Computed values

## Ga2Te3 [Cc]
DFT-r2SCAN results
electronic permittivity by r2SCAN: 9.94

## Zr3Ta2Ga3C [Cmcm, no. 63], (100)-oriented surface
DFT-r2SCAN results
surface energy: 1.90 J/m2

## GdMoN3 [C2/c, no. 15]
DFT-r2SCAN results
formation energy: -1.07 eV/atom

## WNi5Cu3 [Pmmn, no. 59]
DFT-r2SCAN results
density: 10.93 g/cm³
energy above competing phases: 30 meV/atom
cohesive energy: 4.77 eV/atom
states at Fermi level: 0.49 per eV per atom

## delafossite AgScO2 [R-3m, no. 166], neutral point defect Vac_{O}, O-rich growth conditions
DFT-HSE06 results
formation energy: 4.43 eV

## Ta3NbSn [P4/nmm, no. 129]
DFT-r2SCAN results
density: 13.28 g/cm³
energy above competing phases: 134 meV/atom
cohesive energy: 6.71 eV/atom
states at Fermi level: 0.88 per eV per atom

## Ni3Ga3Al [Ia-3d, no. 230], (110)-oriented surface
DFT-r2SCAN results
adsorption energy of whole H2 in r2SCAN: -0.19 eV

## MgNi2Si2 [I4/mmm, no. 139]
DFT-r2SCAN results
bulk modulus: 132 GPa

## TiPt5Si [P4/mmm, no. 123]
DFT-r2SCAN results
volume: 15.2 Å³/atom

## Ca3GeSe3S [Pmn2_1, no. 31]
G0W0 from r2SCAN (with r2SCAN's spin-orbit coupling added) results
theoretical least direct gap by G0W0 with spin-orbit coupling: 1.47 eV
theoretical excess of the least direct gap over the band gap by G0W0 with spin-orbit coupling: 0.01 eV

## AgAu3Sc4O8 [R-3m, no. 166]
DFT-PBEsol results
density: 7.72 g/cm³
energy above competing phases: 35 meV/atom

## Tl2Zn3Se4 [Ibam, no. 72]
DFT-r2SCAN results
remark: with spin-orbit coupling
energy above competing phases: 60 meV/atom

## NbRe5N3 [P63mc], neutral N vacancy
DFT-r2SCAN results
change of the net moment by a vacancy: 0.00 μB

## SnNbO4 [Cmmm, no. 65]
r2SCAN+rVV10 results
bulk modulus: 225 GPa

## Ag4ScSn3Te8 [R-3m, no. 166]
DFT-r2SCAN results
volume: 27.6 Å³/atom

## In3Te2 [P-3m1, no. 164]
r2SCAN+rVV10 results
density: 6.31 g/cm³
energy above competing phases: 129 meV/atom
cohesive energy: 2.81 eV/atom
states at Fermi level: 0.43 per eV per atom